Simulation summary

## PdSi on Ga2AsP(001)
r2SCAN meta-GGA results
interfacial energy: 0.85 J/m^2

## ThN(100) [Fm-3m] on an InGaAs2(001) [P-4m2] [zincblende (100)] substrate
r2SCAN+rVV10 results
minimum atom–atom distance between film and substrate: 2.28 Å
interface dipole barrier: -2.06 eV

## TiSi2(111) [Fddd] contact to AlN(10-10) [P6_3mc]
r2SCAN+rVV10 with HSE06 band edges results
remark: this method failed a lab check: a barrier's change between two metals on one substrate
Φ_Bn: 2.32 eV
Φ_Bp: 3.33 eV

## amorphous Al0.5Hf0.5O1.5N0.17 on GaP
r2SCAN meta-GGA results
remark: a learned potential made the glass; this method failed its lab check
volumetric mass density of the gate dielectric: 6.534 g/cm^3
ion-clamped dielectric constant of the insulator: 3.666

## film of a-Nb0.8Y0.2O2.3 on GaN
r2SCAN with hybrid band edges results
remark: a learned potential made the glass; this method failed a lab check: barrier for electrons
electron barrier height: 0.852 eV

## V2C on GaN(10-10)
r2SCAN meta-GGA results
interfacial energy: 1.36 J/m^2

## interface between Ni(111) and N-terminated Ta2N(11−21) (ε-Fe2N type)
r2SCAN+rVV10 results
metal–substrate distance: 1.28 Å

## LiNbO2(0001) [P6_3/mmc] on a Sr3BiN(110) [Pm-3m] substrate
r2SCAN+rVV10 results
work of separation W_sep: 0.88 J/m^2
minimum atom–atom distance between film and substrate: 2.53 Å
interface dipole barrier: -0.92 eV

## Pd(111) on MgCO3(10−14) (calcite structure)
r2SCAN+rVV10 results
metal–substrate distance: 2.30 Å

## AgAuF4(112) [I4/mcm]/YF3(101) [Pnma] heterointerface
r2SCAN+rVV10 with HSE06 band edges results
VBM of the film relative to the substrate: 2.30 eV
CBM of the film relative to the substrate: -5.71 eV

## I4/mmm NbPd3(101) on I-42d CdSnAs2(110)
r2SCAN+rVV10 results
minimum atom–atom distance between film and substrate: 2.54 Å
interface dipole barrier: -0.29 eV

## Na(110) on Al2O3(0001) (corundum structure)
r2SCAN+rVV10 results
metal–substrate distance: 1.32 Å

## crystalline TiZrN2 on top of a-ZrO2, with 2 O/nm² at the interface
r2SCAN meta-GGA results
remark: a learned potential made the glass; this method failed its lab check
gate electrode EWF: 4.122 eV

## Ir(111) [Fm-3m] contact to AlPO4(10-10) [P3_121]
r2SCAN+rVV10 with HSE06 band edges results
remark: this method failed a lab check: a barrier's change between two metals on one substrate
Φ_Bn: 2.16 eV
Φ_Bp: 5.69 eV

## I4/mmm OsAl2(101) on I41/amd HfSiO4(101)
r2SCAN+rVV10 with HSE06 band edges results
VBM of the film relative to the substrate: 4.46 eV
CBM of the film relative to the substrate: -1.79 eV

## interface between Au(001) and GaN(10−10) (wurtzite type)
r2SCAN+rVV10 results
metal–substrate distance: 2.20 Å

## InxAl1−xP (x = 0.5625)/In0.4375Ga0.5625As0.125P0.875, coherently strained to (001)-oriented GaAs
HSE06 with spin–orbit coupling results
CBM of the second layer relative to the first layer: -0.097 eV
VBM of the first layer relative to the second layer: -0.294 eV
calculated energy gap of the first layer: 2.203 eV
calculated energy gap of the second layer: 1.812 eV

## vertical SnS2/SnSe heterostructure of monolayers
r2SCAN+rVV10 results
remark: unreliable, as it has next to no gap
areal binding energy: 18.40 meV Å⁻²
d_int: 3.266 Å
interfacial dipole step ΔV: 0.63 eV

## CuAl/4H-SiC(000-1) Schottky contact
r2SCAN with HSE06 band edges results
remark: this method failed its lab check
Φ_Bn: 2.46 eV
Φ_Bp: 0.68 eV

## interface between Sn(100) and SrO(110) (rock salt type)
r2SCAN+rVV10 results
remark: this method failed a lab check: a work of adhesion's change between two substrates
work of separation W_sep: 1.19 J/m^2
work of adhesion (limited to the metal's work of cohesion): 1.19 J/m^2
θ_c: 0 deg

## film of a-Zr0.7Si0.3O2 on single-layer WSe2
dielectric-dependent PBE0 results
remark: a learned potential made the glass; this method failed its lab check
calculated insulator band gap: 6.225 eV

## SrTe(100) [Fm-3m] on a SiGe(110) [F-43m] substrate
r2SCAN+rVV10 results
work of separation W_sep: 0.51 J/m^2
minimum atom–atom distance between film and substrate: 2.67 Å
interface dipole barrier: -1.40 eV

## Imma Zn2SnO4(010) [spinel (110)] on Fm-3m NaBr(110)
r2SCAN+rVV10 results
work of separation W_sep: 0.83 J/m^2
minimum atom–atom distance between film and substrate: 2.24 Å
interface dipole barrier: 0.29 eV

## TaRh3/AlN(0001) Schottky contact
r2SCAN with HSE06 band edges results
remark: this method failed its lab check
Φ_Bn: 3.25 eV
Φ_Bp: 2.35 eV